r2SCAN meta-GGA predicts that Al₃Nb [No. 139] (D0₂₂ lattice under equibiaxial tension in (110), out-of-plane stress relaxed) has an Al–Al bond length (most elongated bond, biaxial strain ε = 10%) of 2.981 Å and an Al–Al bond length (most elongated bond, biaxial strain ε = 12%) of 3.035 Å.